Computed values

DFT-r2SCAN run on germanium(IV) sulfide (space group P3121), +1.5% biaxial strain in the (0001) plane finished: energy relative to the unstrained cell = 2.063 meV/atom, mean in-plane stress, positive in tension = 0.912 GPa
PET-OMAD-S (machine-learned potential) run on Hf1 Ni5 (space group Cmmm), +3% biaxial strain in the (100) plane, other dimensions held finished: energy relative to the unstrained cell = 25.61 meV/atom, mean in-plane stress, positive in tension = 10.80 GPa
SevenNet-0 (machine-learned potential) run on Al4 Fe1 Mn3 (space group P4/mmm), +3% biaxial strain in the (110) plane finished: energy relative to the unstrained cell = 15.69 meV/atom, mean in-plane stress, positive in tension = 5.987 GPa
DFT (LDA) run on RbSc2Cl7 (space group Cmmm), +3% biaxial strain in the (001) plane finished: energy relative to the unstrained cell = 14.87 meV/atom, mean in-plane stress, positive in tension = 3.031 GPa
SCAN run on B3 beryllium telluride, +1% uniaxial strain along [001] finished: energy relative to the unstrained cell = 0.525 meV/atom, uniaxial stress, positive in tension = 0.822 GPa
r2SCAN+rVV10 run on magnesium orthovanadate (space group Cmce), +1% biaxial strain in the (100) plane finished: energy relative to the unstrained cell = 1.761 meV/atom, mean in-plane stress, positive in tension = 2.567 GPa
DFT-r2SCAN run on CdInAlSe3Te (space group P1), +3.6% uniaxial strain along [100], other dimensions held finished: energy relative to the unstrained cell = 5.330 meV/atom, uniaxial stress, positive in tension = 1.591 GPa
TM run on cadmium carbodiimide (space group R-3m), +0.8% biaxial strain in the (11-20) plane finished: energy relative to the unstrained cell = 0.875 meV/atom, mean in-plane stress, positive in tension = 1.436 GPa
GFN1-xTB (tight binding) run on Al1 As1 In1 P1 (space group Pmm2), +0.75% uniaxial strain along [001] finished: energy relative to the unstrained cell = 0.153 meV/atom, uniaxial stress, positive in tension = 0.275 GPa
vdW-DF2 run on Mg1 Se5 Zn4 (space group I-4m2), -4.5% biaxial strain in the (001) plane, other dimensions held finished: energy relative to the unstrained cell = 37.46 meV/atom, mean in-plane stress, positive in tension = -5.565 GPa
r2SCAN+rVV10 run on iron orthotantalate (space group I-4m2), -3.6% biaxial strain in the (001) plane, other dimensions held finished: energy relative to the unstrained cell = 57.30 meV/atom, mean in-plane stress, positive in tension = -22.66 GPa
DFT (LDA) run on Li2 Mg1 Si1 Te4 (space group I-42m), +1% uniaxial strain along [100] finished: energy relative to the unstrained cell = 0.185 meV/atom, uniaxial stress, positive in tension = 0.216 GPa
DFT-r2SCAN run on zinc-blende CdS (space group F-43m), -0.5% biaxial strain in the (110) plane finished: energy relative to the unstrained cell = 0.459 meV/atom, mean in-plane stress, positive in tension = -0.435 GPa
DFT-PBEsol run on Mg4 O5 Zn1 (space group I4/mmm), +2.4% biaxial strain in the (001) plane, other dimensions held finished: energy relative to the unstrained cell = 11.57 meV/atom, mean in-plane stress, positive in tension = 8.037 GPa
DFT-r2SCAN run on CsRb2NbSe3Te (space group Cm), +2% uniaxial strain along [010] finished: energy relative to the unstrained cell = 0.690 meV/atom, uniaxial stress, positive in tension = 0.265 GPa
DFT-PBEsol run on alpha-Bi2O3 (space group P21/c), +0.8% biaxial strain in the (001) plane finished: energy relative to the unstrained cell = 0.795 meV/atom, mean in-plane stress, positive in tension = 0.947 GPa